First-principles data

- PCl₃ precursor or reactant on a fluorinated monoclinic HfO₂(1̄11) surface with 18.3 fluorine atoms per nm², coverage 0.76 per nm², intact: HSE06-D3//r²SCAN+rVV10 (remark: not checked against measurements; the surface is metastable, as it has a lower form) adsorption energy (negative if bound) -0.67 eV
- adsorbate-free Si(001)-(2 × 1), reaction GeH3SiH3(g) → GeH2SiH3* + H* (dissociative adsorption) at the two atoms of one dimer (bare Si and bare Si), 2.36 nm² cell: r²SCAN+rVV10 change in the cell's outward dipole (at the transition state, from the surface before the step) 0.43 e Å, Hirshfeld charge of the reacting Ge atom (at the transition state) 0.24 e, Hirshfeld charge of the reacting H atom (at the transition state) -0.06 e, change in the cell's outward dipole (with the products adsorbed, from the surface before the step) 0.31 e Å
- one Ge atom in Ru(101̄0) (substitutional site, top surface layer): RPBE on rescaled rev-vdW-DF2 geometries (remark: the same calculation in rev-vdW-DF2 missed its lab check on pure metals) substitution energy (Ge taken from solid Ge, Ru returned to solid Ru) -1.63 eV, segregation energy (from the like site 4.6 Å deep, negative if this site is favored) -1.93 eV
- CHC(C)O* dissociation into CCO* and CH* on O-precovered Rh(211) (16.9 O/nm²), 1.07 nm² cell: optB88-vdW//rev-vdW-DF2 (remark: the same calculation in rev-vdW-DF2 missed its lab check on clean surfaces' barriers; the layer has a lower arrangement that the search missed; the surface itself rearranges; the layer rearranges into a higher form than its reference, and a lower one may exist; may include a further rebuilding of the surface; the layer is metastable) energy of the transition state less that on the clean surface, both relative to the gas 1.67 eV
- reaction Ru(CO)4(g) + 2 [Al(CH3)2Cl]2(g) → RuAl2(s) + 2 Al(CH3)Cl2(g) + 4 CO(g) + 6 CH3(g): ωB97M-V with measured sublimation enthalpies and rev-vdW-DF2's formation energy of the solid (remark: this method missed its lab check) reaction enthalpy at 298 K 11.73 eV
- fluorine-passivated wurtzite ZnO(101̄0) with 11.9 fluorine atoms per nm², reaction Zn* + 2 F* + SiH4(g) → Zn vacancy + ZnHF(g) + SiH3F(g) at a top Zn atom (originally bonded to 4 F and 1 O), 1.34 nm² cell: RPBE//r²SCAN+rVV10 (remark: r2SCAN+rVV10 missed its lab check on which materials etch; the surface is metastable, as it has a lower form) overall reaction energy per atom removed 0.61 eV
- amorphous InGaZnO4 (cooled at 270 K/ps), O atom (bonded to 2 In, 1 Ga and 1 Zn; 3.52 Å from the defect) at an O vacancy (charge 0; the missing O was bonded to 2 In, 1 Ga and 1 Zn; nearest metals Zn at 1.8 Å, In at 1.9 Å, In at 2.7 Å, Ga at 3.3 Å and Ga at 3.5 Å): DFT (r2SCAN) (remark: such values missed their lab check; a learned potential made the glass; includes a lasting rearrangement of the glass) quadrupole coupling C_Q of ¹⁷O -3.32 MHz, field-gradient asymmetry η 0.29
- zincblende ZnS, nearest-neighbor V(Zn)–V(Zn) pair, in its lowest form at each charge: hybrid DFT (HSE06) (remark: the pair may not be bound; an unsure charge correction; not checked against measurements) pressure coefficient of the transition level's height above the valence band (-2/-3) -21 meV/GPa, pressure coefficient of the transition level's depth below the conduction band (-2/-3) 84 meV/GPa
- TaSi₂ in P6₂22, V_TaV_Si: DFT (PBEsol) (remark: the same calculation in r2SCAN missed its lab check on diffusion in compounds; a lower path may exist) migration barrier (in the basal plane) 2.82 eV, activation energy of diffusion, formation plus migration (in the basal plane, stoichiometric crystal at 300 °C) 6.95 eV, migration barrier (along c) 2.82 eV, activation energy of diffusion, formation plus migration (along c, stoichiometric crystal at 300 °C) 6.95 eV
- near-interface Si dangling bond with one Ge and two Si back-bonds under HfO₂/SiO₂ on Si-strained Si₀.₇₅Ge₀.₂₅(001), 0.4 Å into the Si0.75Ge0.25 from interface 1, the upper (001) face of Si0.75Ge0.25 against SiO2, total charge 0, reaction: among the atoms of Si• + HF, a step that breaks Ge-Si, Hf-F and O-H and forms Si-F and Si-H: LC-ωPBE (remark: one path at one site in one model; a more direct path may be much lower; not checked against measurements) forward barrier 3.10 eV, reverse barrier 2.14 eV
- reaction of adsorbed Al(CH₃)₃Br with adsorbed MoO₂Br to form adsorbed Al(CH₃)₂Br and MoO₂(CH₃)Br on Mo(111): harmonic transition-state theory on r²SCAN+rVV10//rev-vdW-DF2 (remark: the same calculation in rev-vdW-DF2 missed its lab check on barriers; close to its periodic image, so may depend on the cell's size; only an estimate, as no saddle converged; further bonds break past the saddle) log10 of the forward rate constant in s⁻¹ (200 °C, per site at unit coverages) 12.1, log10 of the forward rate constant in s⁻¹ (300 °C, per site at unit coverages) 12.1, log10 of the forward rate constant in s⁻¹ (400 °C, per site at unit coverages) 12.1, log10 of the backward rate constant in s⁻¹ (300 °C, per site at unit coverages) -1.6
- bare Cu(111), reaction Ru(dmbd)(CO)3 → Ru(CO)3* + dmbd* (Ru(dmbd)(CO)3 = tricarbonyl(2,3-dimethylbutadiene)ruthenium) at a full inhibitor layer of 3-hexyne (bound by hexyne → C6H9* + ½ H2; 2.7 per nm²), less one molecule per cell,, 1.48 nm² cell: optB88-vdW//r²SCAN+rVV10 (remark: not checked against measurements; an unconfirmed saddle; the inhibitors move aside, over an unknown barrier) transition-state energy (relative to the separated reactants) 0.37 eV, activation barrier (from the adsorbed state) 1.39 eV
- transition state of the gas-phase silylation SiH2Cl2 + SiH2Cl2 → SiH2ClSiHCl2 + HCl, singlet path: ωB97X-D3(BJ) H-Cl distance (forming bond) 1.68 Å, H-Cl Mayer bond order (forming bond) 0.31
- cubic BAs in F-43m, C on B's site, neutral, 1 unpaired electron: DFT (PBEsol) (remark: rough, as its electronic state depends on the k-points; sensitive to a small gap between the defect's levels) on-site force constant of C (softest direction) 14.0 eV/Å², on-site force constant of C (intermediate direction) 14.0 eV/Å², on-site force constant of C (stiffest direction) 14.1 eV/Å²
- Ni at the Σ7(321)[1̄11] symmetric tilt GB in bcc W, substituting for W, 5.32 solute atoms per nm²: LAK + Landauer transport (remark: the same calculation in r2SCAN missed its lab check on pure metals' clean boundaries; the solute changed the boundary's structure; may not be converged) specific resistance added to the clean boundary's 0.64 fΩ m², specific resistance 2.01 fΩ m², mean electron reflection probability 59.3 %, Landauer conductance per area 0.2950 ×10¹⁵ S/m²
- gas-phase PtCl₂(CO) fragmenting into PtCl(CO) and atomic chlorine: PBE0-D3(BJ)//ωB97X-D3(BJ) (remark: not checked against measurements) bond dissociation energy at 0 K 2.55 eV
- (101) surface of α-cristobalite SiO₂ with Si-CH₃ groups at a coverage of 4.9 nm⁻², Cl atom (bonded to Si of the surface) of reacted Cl2 (split into CH3Cl (with CH3 from the slab, with no bond to the surface) and Cl (on Si)), coverage 0.61 per nm²: HSE06 ΔSCF on r²SCAN+rVV10 geometries (remark: not checked against measurements; other products may be lower) core-level Cl 2p3/2 binding-energy shift (relative to Cl bonded to Cl in gaseous Cl2) -3.00 eV
- alpha-Al₂O₃, Ruᵢ, net spin 1 μB at charge +1 and 2 μB at charge 0: HISS (remark: the spin is unsure; such values missed their lab check) emission width at 0 K (hole capture at charge 0) 0.78 eV
- β-Si₃N₄ in P6₃/m, P(N), charge +1, spin 1/2, on the N site with 3 Si at a mean 1.73 Å, about C3h symmetry, nucleus: Si with 4 N at 1.72 to 1.73 Å, 4.38 Å from the atom with the most spin, mean of 6 alike: r²SCAN on HSE06 geometries (remark: this charge is never the stable one) net spin on the atom (in its Voronoi cell) 0.001 electrons
- V_O with added S near the a-SiO₂/a-InGaZnO₄ interface (model 2), 5.7 Å into the amorphous SiO2 from interface 1: HISS (remark: one site in one model; shallow levels aren't counted) stable charge with the Fermi level at the VBM of amorphous InGaZnO4 1 e, stable charge with the Fermi level at the CBM of amorphous InGaZnO4 0.00 e
- dipolar dissociation (DD) channel e⁻ + SiH₃(NSi₂H₆) → H⁻ + [SiH₂(NSi₂H₆)]⁺ + e⁻ (gas phase): B2GP-PLYP-D3(BJ)//ωB97X-D3(BJ) (remark: not checked against measurements) thermochemical threshold energy at 0 K 9.80 eV
- gas-phase ion-pair formation e⁻ + TiCp(NMe2)3 → Ti(NMe2)3⁺ + Cp⁻ + e⁻: r²SCAN-D4//ωB97X-D3(BJ) (remark: not checked against measurements) thermochemical threshold energy at 0 K 7.07 eV
- amorphous In-Ga-Zn-O (In:Ga:Zn = 3:1:1), Ga atom (bonded to 4 O at 1.80 to 1.94 Å), defect-free, quenched sample 3: HSE06 on r²SCAN geometries (remark: such values missed their lab check; a learned potential made the glass) quadrupole coupling C_Q of ⁷¹Ga 20.2 MHz
- ZrHg₃ in Pm3̄m, r2SCAN structure: DFT (r2SCAN) (remark: the lattice has imaginary phonons at 295 K in one or more functionals) product ρλ of resistivity and mean free path (constant mean free path) 11.6 ×10⁻¹⁶ Ω m²
- α-quartz GeO₂ in P3₁21, Sn(Ge): DD-RSH-CAM distance from the Sn atom to its nearest neighbour, O (charge +2) 1.84 Å, displacement of the Sn atom from the lattice site (charge +2) 1.15 Å, distance from the Sn atom to its nearest neighbour, O (charge +1) 1.87 Å, displacement of the Sn atom from the lattice site (charge +1) 0.37 Å, distance from the Sn atom to its nearest neighbour, O (charge 0) 1.89 Å, displacement of the Sn atom from the lattice site (charge 0) 0.06 Å
- amorphous In-Ga-Zn-O (In:Ga:Zn = 3:1:2), O atom (neighbours Zn at 1.89 Å (which has 4 O), In at 2.06 Å (5 O), In at 2.14 Å (5 O), In at 2.52 Å (6 O); 3.4 Å from the defect) at an O vacancy (charge 0; the missing O was bonded to 2 In, 1 Ga and 1 Zn; nearest metals In at 1.5 Å, In at 1.7 Å, Ga at 2.3 Å, Zn at 2.9 Å and Ga at 3.4 Å): LAK with a full core hole on r²SCAN geometries (remark: such values missed their lab check; a learned potential made the glass; includes a lasting rearrangement of the glass) shift of the onset of the O K-edge absorption (relative to the same atom without the defect) -0.11 eV, shift of the centroid of the O K-edge absorption (relative to the same atom without the defect) 0.37 eV
- vacancy of S beside a vacancy of S in the same plane in free-standing monolayer MoSSe (Janus 2H): hybrid DFT (HSE06) (remark: the same atoms are lower as another defect; such values missed their lab check) transition level above valence band (0/-1) 1.58 eV, transition level below conduction band (0/-1) 0.53 eV, transition level relative to the vacuum level (0/-1) -4.49 eV
- anatase (TiO₂), Y(Ti), in the growth that favours it most, with chemical potentials relative to the elements of -8.46 eV for Y and -7.8 eV for Ti: r²SCAN with HSE06 band edges (remark: not checked against measurements) formation energy with Fermi level at valence band top (charge -1) 3.90 eV, formation energy with Fermi level in mid gap 2.08 eV
- clean Cu(111) vs. amorphous SiO₂ with 4.1 OH/nm², initial uptake of HfCl4 after the inhibitor benzotriazole (100 Pa; a layer with a one-molecule gap in each cell wherever it stays), precursor at 10 Pa: transition-state theory on r²SCAN+rVV10 (no better than guessing on published processes) (remark: this method missed its lab check on sticking probabilities; first steps on ideal surfaces, not a film's selectivity; one patch of a glass that a learned potential made; the slab has a lower form; this approach missed its lab check on selectivity; uptake on Cu(111) may be too high; uptake on SiO2 may be too low) log10 of the uptake rate on Cu(111) over that on SiO2 (150 °C) 0.0
- Si dangling bond backed by two C and one N near the nitrided SiO₂/4H-SiC(112̄0) interface, 0.6 Å into the 4H-SiC from interface 1, total charge 0, reaction: Si-H + H′2 → Si-H′ + HH′: DFT (r2SCAN) (remark: one path at one site in one model; an end point may not be fully relaxed; the same calculation in HSE06 missed its lab check) forward barrier 2.09 eV, reverse barrier 1.77 eV, reaction energy (final less initial state) 0.33 eV
- HF-assisted hydrolysis of the Si-Cl bond of SiH₂(SiH₃)-Cl (cluster model of halogen-etched Si) in water, 3 further explicit waters, etchant at 1 mol/L, associative path: r²SCAN-D4/SMD//B3LYP-D4 (remark: this method missed its lab check; the change with temperature is unreliable; rough, as its top isn't a saddle) log10 of the Eyring rate per bond in s⁻¹ (80 °C, 1 mol/L of etchant) 6.4
- amorphous Ga₂O₃, O atom (bonded to 3 Ga at 1.86 to 2.16 Å), defect-free, quenched sample 4: LAK on r²SCAN geometries (remark: such values missed their lab check; a learned potential made the glass) quadrupole coupling C_Q of ¹⁷O 3.21 MHz